First-principles data

LAK on r2SCAN geometries gives an O atom (neighbours Zn at 2.04 Å (which has 4 O), In at 2.19 Å (5 O), In at 2.22 Å (5 O), Zn at 2.27 Å (4 O); 3.88 Å from the defect) at interstitial H (charge -1; as H on metal; nearest metals In at 1.9 Å, In at 2.0 Å, In at 3.0 Å, Zn at 3.5 Å and Zn at 3.6 Å) in In-Ga-Zn oxide (amorphous, 2:1:3 metal atomic ratio) (remark: such values missed their lab check; a learned potential made the glass; usually not the lowest form at this charge; includes a lasting rearrangement of the glass) a ¹⁷O quadrupole coupling C_Q (eQV_zz/h) of 2.80 MHz and a quadrupolar asymmetry parameter η<sub>Q</sub> of 0.75.
LAK on r2SCAN geometries gives an O atom (bonded to 1 In and 2 Ga at 1.86 to 2.18 Å) in amorphous indium gallium oxide with an atomic In:Ga ratio of 1:5 (pristine structure from quench run 8) (remark: such values missed their lab check; a learned potential made the glass) a ¹⁷O quadrupole coupling C_Q (eQV_zz/h) of 5.58 MHz.
r2SCAN with semicore states gives an O atom (bonded to 3 Ga at 1.81 to 1.93 Å) in amorphous Ga-Zn oxide (Ga:Zn = 5:1) (defect-free, quenched sample 5) (remark: such values missed their lab check; a learned potential made the glass) a ¹⁷O quadrupole coupling C_Q (eQV_zz/h) of 5.56 MHz.
HSE06 on r2SCAN geometries predicts that an O atom (bonded to 3 In; 3.34 Å from the defect) at an O vacancy holding two H (charge 0; as two H on metals; the missing O was bonded to 3 In; nearest metals In at 1.8 Å, In at 2.3 Å, In at 2.4 Å, In at 3.1 Å and In at 3.3 Å) in amorphous indium zinc oxide with an atomic In:Zn ratio of 5:1 (remark: such values missed their lab check; a learned potential made the glass) has a ¹⁷O quadrupole coupling C_Q (eQV_zz/h) of 5.13 MHz.
LAK on r2SCAN geometries predicts that an O atom (bonded to 1 In, 1 Ga and 1 Zn at 1.90 to 2.09 Å) in In-Ga-Zn oxide (amorphous, 2:3:1 metal atomic ratio) (pristine structure from quench run 6) (remark: such values missed their lab check; a learned potential made the glass) has a ¹⁷O quadrupole coupling C_Q (eQV_zz/h) of 3.50 MHz.
HSE06 on r2SCAN geometries gives an O atom (bonded to 1 In and 2 Ga; 3.72 Å from the defect) at interstitial H (charge -1; as H on metal; nearest metals Ga at 1.6 Å, Ga at 1.8 Å, Ga at 2.9 Å, Ga at 3.1 Å and In at 3.2 Å) in amorphous indium gallium oxide with an atomic In:Ga ratio of 1:2 (remark: such values missed their lab check; a learned potential made the glass; usually not the lowest form at this charge; includes a lasting rearrangement of the glass) a ¹⁷O quadrupole coupling C_Q (eQV_zz/h) of 4.38 MHz.
HSE06 on r2SCAN geometries gives an O atom (bonded to 1 In and 2 Ga; 3.04 Å from the defect) at an O vacancy (charge 0; the missing O was bonded to 2 In and 2 Ga; nearest metals In at 2.0 Å, Ga at 2.0 Å, Ga at 2.4 Å, In at 2.9 Å and In at 3.4 Å) in amorphous indium gallium oxide with an atomic In:Ga ratio of 1:1 (remark: such values missed their lab check; a learned potential made the glass) a ¹⁷O quadrupole coupling C_Q (eQV_zz/h) of 5.17 MHz.
LAK on r2SCAN geometries gives an O atom (bonded to 2 Ga and 2 Zn; to 2 Ga and 1 Zn without the defect; 3.21 Å from the defect) at an O vacancy with one H 2.8 Å away (charge -1; as H on metal; the missing O was bonded to 2 In, 1 Ga and 1 Zn; the metals nearest to the vacant site are In at 1.5 Å, In at 2.1 Å, Zn at 2.2 Å, Ga at 2.2 Å and Ga at 3.4 Å) in In-Ga-Zn oxide (amorphous, 3:1:2 metal atomic ratio) (remark: such values missed their lab check; a learned potential made the glass; metals trap two of the electrons, and in HSE06 such forms are almost never as stable as charge +1) a ¹⁷O quadrupole coupling C_Q (eQV_zz/h) of 2.20 MHz.
LAK on r2SCAN geometries gives an O atom (of a hydroxyl; neighbours Ga at 1.88 Å (which has 5 O), Zn at 2.01 Å (5 O); H at 0.972 Å; 0.97 Å from the defect) at interstitial H (charge -1; as a hydroxyl; nearest metals Ga at 2.4 Å, Zn at 2.5 Å, Zn at 2.7 Å, Ga at 3.2 Å and Ga at 3.2 Å) in amorphous gallium zinc oxide with an atomic Ga:Zn ratio of 2:1 (remark: such values missed their lab check; a learned potential made the glass; metals trap two of the electrons; the sign means little, as η is near 1) a ¹⁷O quadrupole coupling C_Q (eQV_zz/h) of -6.26 MHz and a quadrupolar asymmetry parameter η<sub>Q</sub> of 0.81.
HSE06 on r2SCAN geometries predicts that an O atom (bonded to 2 In, 1 Ga and 1 Zn; 3.82 Å from the defect) at an O vacancy (charge +2; the missing O was bonded to 1 In, 1 Ga and 1 Zn; nearest metals Zn at 1.8 Å, In at 2.3 Å, Ga at 2.5 Å, Ga at 3.5 Å and In at 4.0 Å) in amorphous InGaZnO4 of low density (5.24 g/cm³) (remark: such values missed their lab check; a learned potential made the glass; includes a lasting rearrangement of the glass; the sign means little, as η is near 1) has a ¹⁷O quadrupole coupling C_Q (eQV_zz/h) of 2.02 MHz.
LAK on r2SCAN geometries gives an O atom (bonded to 4 In at 2.15 to 2.32 Å) in amorphous In-Ga oxide (In:Ga = 2:1) (defect-free, quenched sample 4) (remark: such values missed their lab check; a learned potential made the glass) a ¹⁷O quadrupole coupling C_Q (eQV_zz/h) of -1.61 MHz.
LAK on r2SCAN geometries predicts that an O atom (bonded to 3 In; 2.75 Å from the defect) at an O vacancy holding two H (charge 0; as two H on metals; the missing O was bonded to 4 In; nearest metals In at 2.2 Å, In at 2.2 Å, In at 2.2 Å, In at 2.4 Å and In at 3.7 Å) in amorphous indium gallium oxide with an atomic In:Ga ratio of 3:1 (remark: such values missed their lab check; a learned potential made the glass) has a ¹⁷O quadrupole coupling C_Q (eQV_zz/h) of 4.91 MHz.
HSE06 on r2SCAN geometries gives an O atom (bonded to 2 In and 1 Ga; 3.85 Å from the defect) at an O vacancy (charge 0; the missing O was bonded to 4 In; nearest metals In at 1.8 Å, In at 2.0 Å, In at 2.4 Å, In at 2.7 Å and In at 3.9 Å) in In-Ga-Zn oxide (amorphous, 10:1:1 metal atomic ratio) (remark: such values missed their lab check; a learned potential made the glass) a ¹⁷O quadrupole coupling C_Q (eQV_zz/h) of 5.80 MHz.
HSE06 on r2SCAN geometries gives an O atom (bonded to 2 Ga and 1 Zn; 3.42 Å from the defect) at interstitial H (charge -1; as H on metal; nearest metals Ga at 1.5 Å, Zn at 2.8 Å, Zn at 2.9 Å, Ga at 3.1 Å and Ga at 3.2 Å) in amorphous gallium zinc oxide with an atomic Ga:Zn ratio of 1:1 (remark: such values missed their lab check; a learned potential made the glass; usually not the lowest form at this charge) a ¹⁷O quadrupole coupling C_Q (eQV_zz/h) of 6.41 MHz.
HSE06 on r2SCAN geometries predicts that an O atom (bonded to 1 Ga and 3 Zn; 3.93 Å from the defect) at interstitial H (charge -1; as H on metal; nearest metals Zn at 1.6 Å, Zn at 1.8 Å, Zn at 3.0 Å, Zn at 3.0 Å and Zn at 3.2 Å) in amorphous gallium zinc oxide with an atomic Ga:Zn ratio of 1:5 (remark: such values missed their lab check; a learned potential made the glass; usually not the lowest form at this charge; the sign means little, as η is near 1) has a ¹⁷O quadrupole coupling C_Q (eQV_zz/h) of 2.64 MHz.
HSE06 on r2SCAN geometries gives an O atom (bonded to 4 In; 3.63 Å from the defect) at an O vacancy (charge 0; the missing O was bonded to 3 In and 1 Zn; nearest metals In at 1.9 Å, Zn at 1.9 Å, In at 2.1 Å, In at 3.2 Å and Zn at 3.5 Å) in In-Ga-Zn oxide (amorphous, 3:2:1 metal atomic ratio) (remark: such values missed their lab check; a learned potential made the glass; it may ionize in a larger cell) a ¹⁷O quadrupole coupling C_Q (eQV_zz/h) of 2.54 MHz.
r2SCAN predicts that an O atom (bonded to 2 In and 2 Zn; 3.15 Å from the defect) at an O vacancy holding one H (charge -1; as H on metal; the missing O was bonded to 4 In; nearest metals In at 1.7 Å, In at 2.4 Å, In at 2.5 Å, In at 2.5 Å and Zn at 2.8 Å) in amorphous indium zinc oxide with an atomic In:Zn ratio of 2:1 (remark: such values missed their lab check; a learned potential made the glass; it may ionize in a larger cell; metals trap two of the electrons, and in HSE06 such forms are almost never as stable as charge +1; includes a lasting rearrangement of the glass) has a ¹⁷O quadrupole coupling C_Q (eQV_zz/h) of 1.19 MHz and a quadrupolar asymmetry parameter η<sub>Q</sub> of 0.76.
r2SCAN gives an O atom (bonded to 1 Ga and 3 Zn; 3.01 Å from the defect) at an O vacancy with one H 3.4 Å away (charge -1; as H on metal; the missing O was bonded to 1 Ga and 3 Zn; the metals nearest to the vacant site are Zn at 1.5 Å, Ga at 1.6 Å, Zn at 2.8 Å, Zn at 3.3 Å and Zn at 3.4 Å) in In-Ga-Zn oxide (amorphous, 1:1:2 metal atomic ratio) (remark: such values missed their lab check; a learned potential made the glass; metals trap two of the electrons, and in HSE06 such forms are almost never as stable as charge +1) a ¹⁷O quadrupole coupling C_Q (eQV_zz/h) of 2.43 MHz and a quadrupolar asymmetry parameter η<sub>Q</sub> of 0.75.
r2SCAN predicts that an O atom (bonded to 1 In and 3 Zn; 3.63 Å from the defect) at interstitial H (charge -1; as a hydroxyl; nearest metals Ga at 2.4 Å, Ga at 2.4 Å, In at 3.0 Å, In at 3.0 Å and Zn at 3.3 Å) in In-Ga-Zn oxide (amorphous, 3:1:1 metal atomic ratio) (remark: such values missed their lab check; a learned potential made the glass; metals trap two of the electrons, and in HSE06 such forms are almost never as stable as charge +1; includes a lasting rearrangement of the glass) has a ¹⁷O quadrupole coupling C_Q (eQV_zz/h) of -1.59 MHz and a quadrupolar asymmetry parameter η<sub>Q</sub> of 0.51.
HSE06 on r2SCAN geometries predicts that an O atom (bonded to 3 In; 2.99 Å from the defect) at interstitial H (charge -1; as H on metal; nearest metals Ga at 1.6 Å, In at 2.8 Å, In at 3.1 Å, In at 3.3 Å and Ga at 3.3 Å) in In-Ga-Zn oxide (amorphous, 4:1:1 metal atomic ratio) (remark: such values missed their lab check; a learned potential made the glass; usually not the lowest form at this charge) has a ¹⁷O quadrupole coupling C_Q (eQV_zz/h) of 6.48 MHz.
LAK on r2SCAN geometries gives an O atom (bonded to 4 Zn at 1.95 to 2.09 Å) in In-Ga-Zn oxide (amorphous, 1:3:6 metal atomic ratio) (pristine structure from quench run 5) (remark: such values missed their lab check; a learned potential made the glass) a ¹⁷O quadrupole coupling C_Q (eQV_zz/h) of 1.76 MHz.
r2SCAN gives an O atom (bonded to 2 In and 2 Zn; 3.49 Å from the defect) at interstitial H (charge -1; as H on metal; nearest metals In at 1.8 Å, In at 2.7 Å, Zn at 2.9 Å, In at 2.9 Å and Zn at 3.5 Å) in amorphous In-Zn oxide (In:Zn = 1:1) (remark: such values missed their lab check; a learned potential made the glass; the structure isn't a minimum in HSE06; usually not the lowest form at this charge) a ¹⁷O quadrupole coupling C_Q (eQV_zz/h) of -2.52 MHz and a quadrupolar asymmetry parameter η<sub>Q</sub> of 0.83.
LAK on r2SCAN geometries gives an O atom (bonded to 4 Zn at 1.95 to 2.05 Å) in amorphous indium zinc oxide with an atomic In:Zn ratio of 1:5 (pristine structure from quench run 4) (remark: such values missed their lab check; a learned potential made the glass) a ¹⁷O quadrupole coupling C_Q (eQV_zz/h) of 3.08 MHz.
r2SCAN gives an O atom (bonded to 1 In and 2 Ga; 2.87 Å from the defect) at an O vacancy holding one H (charge +1; as H on metal; the missing O was bonded to 1 In, 2 Ga and 1 Zn; nearest metals Ga at 1.8 Å, Zn at 2.1 Å, Ga at 2.3 Å, In at 2.4 Å and Ga at 3.5 Å) in amorphous In-Ga-Zn oxide (In:Ga:Zn = 1:4:1) (remark: such values missed their lab check; a learned potential made the glass) a ¹⁷O quadrupole coupling C_Q (eQV_zz/h) of 5.74 MHz and a quadrupolar asymmetry parameter η<sub>Q</sub> of 0.63.